DFT results

According to a collision-limit estimate on ωB97M-V//PBE0-D3(BJ), the gas-phase reaction Hf(OMe)4(PMe3) → Hf(OMe)4 + PMe3 (remark: not checked against measurements; at the collision or kT/h limit) has a log10 of the upper-bound first-order rate constant (s⁻¹) in the high-pressure limit at 300 °C of 13.1. At the HSE06 on r2SCAN geometries level, an O atom (bonded to 2 In and 1 Zn; 3.14 Å from the defect) at an O vacancy holding one H (charge +1; as H on metal; the missing O was bonded to 2 In, 1 Ga and 1 Zn; nearest metals In at 2.0 Å, In at 2.2 Å, Ga at 2.3 Å, Zn at 2.9 Å and Ga at 3.3 Å) in amorphous phase of In-Ga-Zn-O with 3:1:2 cation stoichiometry (remark: such values missed their lab check; a learned potential made the glass) shows a nuclear quadrupole coupling constant C_Q of ¹⁷O of 4.41 MHz. At the BEEF-vdW + harmonic transition-state theory on rescaled rev-vdW-DF2 geometries and vibrations level, inward transport of atomic hydrogen at the IrSi (011) facet terminated by silicon (axes b < a < c, 1.3 H atoms/nm², from its most stable site on the surface to that up to 2.15 Å deep, no tunneling) (remark: not checked against measurements) shows a base-10 logarithm of the rate constant in s⁻¹ at 200 °C of -1.5, a base-10 logarithm of the rate constant in s⁻¹ at 300 °C of 1.0 and a base-10 logarithm of the rate constant in s⁻¹ at 400 °C of 2.8. According to DFT-r2SCAN, an O atom (bonded to 1 Ga and 2 Zn; to 1 In, 1 Ga and 2 Zn without the defect; 3.58 Å from the defect) at interstitial H (charge -1; as H on metal; nearest metals Zn at 1.7 Å, Zn at 1.8 Å, Ga at 3.0 Å, Ga at 3.0 Å and Zn at 3.2 Å) in amorphous InGaZnO4 (remark: such values missed their lab check; a learned potential made the glass; usually not the lowest form at this charge; the sign means little, as η is near 1) has a nuclear quadrupole coupling constant C_Q of ¹⁷O of -2.42 MHz and a quadrupole asymmetry parameter η of 0.91. At the r2SCAN-D4//PBE0-D3(BJ) level, the gas-phase reaction Zn(SiH3)2 → Zn(SiH3) + SiH3 shows a reaction enthalpy for bond cleavage at 298 K of 261.2 kJ mol⁻¹. At the transition-state theory on r2SCAN+rVV10 level, the reaction HfCp(NMe2)3 → Hf(C5H5)(NMe2)2* + NMe2* (HfCp(NMe2)3 = (cyclopentadienyl)tris(dimethylamido)hafnium) at a full inhibitor layer of diethyl sulfide (bound by Et2S → C4H9S* + ½ H2; 2.7 per nm²) on clean (111) facet of Cu (A = 1.48 nm², P = 10 Pa) (remark: not checked against measurements; the inhibitors move aside, over an unknown barrier; the product can fall back, so it assumes a further step that takes 1 s; with estimated vibrations) shows a log10 of the site-normalised net rate (s⁻¹) at 150 °C, parallel reactions not considered of -34.7, a log10 of the site-normalised net rate (s⁻¹) at 250 °C, parallel reactions not considered of -31.3 and a log10 of the site-normalised net rate (s⁻¹) at 350 °C, parallel reactions not considered of -29.1. At the scalar-relativistic Hartree-Fock level, an isolated pair of neutral C and Se atoms (lowest electronic state found, relative to the separate atoms) (remark: not checked against measurements) shows an interatomic potential energy U(r) at r = 0.4 Å of 847.5 eV, an interatomic potential energy U(r) at r = 0.45 Å of 606.1 eV, an interatomic potential energy U(r) at r = 0.5 Å of 443.6 eV, an interatomic potential energy U(r) at r = 0.6 Å of 253.7 eV, an interatomic potential energy U(r) at r = 0.7 Å of 155.5 eV and an interatomic potential energy U(r) at r = 0.8 Å of 98.19 eV. According to scalar-relativistic r2SCAN, a single gas-phase pair of neutral Ge and Sr atoms (positive sign corresponds to δ+ on Sr, lowest electronic state obtained) has a dipole moment at R = 0.3 Å of 2.50 D, a dipole moment at R = 0.35 Å of 2.03 D, a dipole moment at R = 0.4 Å of -1.69 D, a dipole moment at R = 0.45 Å of 2.61 D, a dipole moment at R = 0.5 Å of 2.20 D and a dipole moment at R = 0.6 Å of 3.26 D. At the optB88-vdW//rev-vdW-DF2 level, C5H6(a) → C5H5(a) + H(a) on HfN(100) (Hf/N-terminated) (remark: the same calculation in rev-vdW-DF2 missed its lab check; the program warned about an electronic state) shows an activation barrier relative to the adsorbed reactant of 0.81 eV and a transition-state energy referenced to the vapor-phase reactant of -1.11 eV. According to ωB97M-V//ωB97X-D3(BJ), the gas-phase dissociative electron attachment e⁻ + Sc(MeCp)2 → Sc(MeCp)⁻ + MeCp (remark: not checked against measurements) has a thermochemical threshold at 0 K of 3.82 eV. At the LC-ωPBE-D3(BJ)/SMD//B3LYP-D4 level, the aqueous reaction H2O2 + H14OSi9 (SMILES O[Si]12[SiH2][SiH]3[SiH2][SiH]([SiH2][SiH]1[SiH2]3)[SiH2]2) → H2O + H14O2Si9 (SMILES O[Si]12O[SiH]3[SiH2][SiH]([SiH2][SiH]([SiH2]3)[SiH2]1)[SiH2]2) (1 M undissociated species in pure water, implicit solvent only) (remark: checked against only a few measurements) shows a Gibbs free energy of reaction at 25 °C of -498.4 kJ mol⁻¹. At the r2SCAN+rVV10//rev-vdW-DF2 level, SiH2Cl on (110)-oriented tetragonal MoSi2 with a mixed Mo/Si terminating layer (remark: the same calculation in rev-vdW-DF2 missed its lab check) shows a formation energy (gas-phase references: SiH4, HCl, H2) of -2.04 eV. According to DFT-PBEsol, the band of the Si-H stretch of SiH bonded to three Si (one mode per cell) at the reacting site after the step Si2H6(g) → Si2H5* + H* (at the two atoms of one dimer (bare Si and bare Si)) on silicon (001) (clean, 2x1 reconstruction) (cell covering 2.4 square nanometres) (remark: not checked against measurements; the product may have lower forms; rough, from few k-points) has an absolute IR intensity A per cell (E ∥ surface, both directions summed) of 9.1 km/mol. According to ωB97M-V//ωB97X-D3(BJ), the electron-induced dipolar dissociation of gaseous PbBr2 into Br⁻ and PbBr⁺ (remark: not checked against measurements) has a thermochemical threshold at 0 K of 6.89 eV. At the optB88-vdW//r2SCAN+rVV10 level, the reaction GaCl3 → GaCl2* + Cl* at a full inhibitor layer of butanethiol (bound by BuSH → C4H9S* + ½ H2; 5.9 per nm²), less one molecule per cell, on bare Mo(110) (1.54 nm² cell) (remark: not checked against measurements; the inhibitors move aside, over an unknown barrier; the top may be a constrained point on the way into the layer) shows an energy of the transition state with respect to the separated reactants of -1.01 eV. At the DFT-r2SCAN level, a Li_{Ga} center in GaAs shows a d_NN(Li–As) at q = -2 of 2.37 Å and an off-center distance of the Li dopant, charge state -2 of 0.12 Å. At the DFT-HSE06 level, three-coordinated Si defect (2 × Si, 1 × O neighbors) near the interface of Si(001) with a SiO2/ZrO2 stack, SiO2 next to the Si (0.5 Å into the silicon from its lower (001) interface with SiO2 (interface 4)) (remark: one site in one model; this method failed its lab check) shows a (0/-1) charge transition level above the Si VBM of 1.10 eV, an energy from the 0/-1 defect level up to the conduction band minimum of silicon of 0.03 eV, a 0/-1 trap level above the valence band edge of amorphous ZrO2 of 4.39 eV, an E_C − E_t (0/-1, a-ZrO2) of 0.67 eV, a 0/-1 trap level above the valence band edge of amorphous SiO2 of 4.86 eV and an E_C − E_t (0/-1, a-SiO2) of 2.61 eV. According to harmonic transition-state theory on r2SCAN+rVV10//rev-vdW-DF2, the reaction Ti(CH3CH(CH2)CH3)CpCl2* + H* → TiCpCl2* + CH3CH(CH3)CH3* on Al-terminated Al3Ti(110) (remark: the same calculation in rev-vdW-DF2 missed its lab check on barriers) has a log10 k_fwd (s⁻¹ per site, unit coverages) at 200 °C of 4.2, a log10 k_fwd (s⁻¹ per site, unit coverages) at 300 °C of 5.8 and a log10 k_fwd (s⁻¹ per site, unit coverages) at 400 °C of 6.9. At the r2SCAN-D4//PBE0-D3(BJ) level, the gas-phase reaction WO2 → WO + O (remark: not checked against measurements; spin-orbit coupling is treated only roughly; a ground state's spin is unsure) shows a molar enthalpy of reaction at 298 K of 706.6 kJ mol⁻¹. At the PBE0-D3(BJ)/SMD//B3LYP-D4 with no outer waters level, the aqueous conversion of [Co(C6H5O7)(H2O)3]⁻ (octahedral, quartet, ligand bound by 1 alcohol OH and 2 carboxyl O, protonated at coordinated alcohol O) to [Co(C6H5O7)(H2O)2]⁻ (trigonal bipyramidal, quartet, ligand bound by 1 alcohol OH and 2 carboxyl O, protonated at coordinated alcohol O) (balanced by liquid water; ligand, in any protonation state: citrate) (remark: not checked against measurements) shows a standard-state Gibbs free energy change (25 °C) of 13.3 kJ mol⁻¹. At the r2SCAN+rVV10 level, a surface Ru atom (bonded to 9 Ru, and to N of the adsorbate; 0.1 Å above the adsorbate-free surface's top heavy atom; one of 2 alike) beside the adsorbed product of the step Ti(NMe2)4 → Ti(NMe2)3* + NMe2* on bare Ru(0001) (coverage 0.99 per nm²) (remark: the product may have lower forms) shows a d_min(Ru–Ru) of 2.58 Å, a d_max(Ru–Ru) of 2.81 Å and a bond length between surface Ru and adsorbate N of 2.21 Å. According to HSE06 on r2SCAN geometries, an O atom (bonded to 2 In, 1 Ga and 1 Zn; 2.73 Å from the defect) at an O vacancy holding one H (charge -1; as H on metal; the missing O was bonded to 2 In and 1 Zn; nearest metals In at 1.6 Å, In at 2.1 Å, In at 2.2 Å, Zn at 2.6 Å and Zn at 3.1 Å) in amorphous phase of In-Ga-Zn-O with 3:1:1 cation stoichiometry (remark: such values missed their lab check; a learned potential made the glass; it may ionize in a larger cell; metals trap two of the electrons, and in HSE06 such forms are almost never as stable as charge +1) has a nuclear quadrupole coupling constant C_Q of ¹⁷O of -2.28 MHz. According to DFT-r2SCAN, an O atom (bonded to 4 Zn; 3.07 Å from the defect) at an O vacancy holding one H (charge -1; as H on metal; the missing O was bonded to 1 In, 1 Ga and 2 Zn; nearest metals Zn at 1.6 Å, In at 1.6 Å, Zn at 2.1 Å, Zn at 2.4 Å and Ga at 2.9 Å) in amorphous phase of In-Ga-Zn-O with 1:1:4 cation stoichiometry (remark: such values missed their lab check; a learned potential made the glass; it may ionize in a larger cell; metals trap two of the electrons, and in HSE06 such forms are almost never as stable as charge +1) has a nuclear quadrupole coupling constant C_Q of ¹⁷O of -2.48 MHz and a quadrupole asymmetry parameter η of 0.79. At the LC-ωPBE-D3(BJ)/SMD//B3LYP-D4 level, the aqueous cleavage of the Ge-O bond of GeH3-OH by HF2⁻ (3 further explicit waters, etchant at 1 mol/L, associative path) (remark: this method missed its lab check; the change with temperature is unreliable; rough, as its top isn't a saddle) shows a log10(k_Eyring/s⁻¹) per bond at 80 °C with 1 mol/L etchant of 3.4.